Bi₂SiWO₈ (Pm) was studied in rev-vdW-DF2 (remark: doubtful), where its me* equals 1.16 m₀.
Within MS2, a 2D sheet of MnBiSbTe₄ is found to have an ionization energy of 4.69 eV.
ordered Al₀.₆₂₅Ga₀.₃₇₅N (P4̄) ((100) biaxial strain, ε = -3.6%) was studied in DFT (PBE), where its energy relative to the unstrained structure equals 26.38 meV/atom and its mean in-plane normal stress in the tension-positive convention equals -11.08 GPa.
hexagonal germanium(IV) oxide was studied in rSCAN, where its calculated Eg^dir equals 4.136 eV. Experiment gives GeO2 (P3121) a band gap of 6.6 eV (hexagonal, quartz type).
Within DFT-LDA, InSbSe₃ (R3m) (remark: doubtful) is found to have a me* of 0.24 m₀.
Within r2SCAN meta-GGA, intermetallic CuCo₃ (P6̄m2) (shear strain of +3.38% between the [11̄00] and [0001] directions) is found to have a magnetic moment per atom of 1.34 μB/atom.
ordered Sn₀.₃₇₅Si₀.₆₂₅ (R3m) ((0001) biaxial strain, ε = +1.6%) was studied in MACE-MPA-0 (machine-learned potential), where its V/N equals 26.2 Å^3/atom.
SnBi₂Sb₂Te₇ (P3̄m1) was studied in PBE+D3(BJ), where its ΔEf equals -0.20 eV atom⁻¹.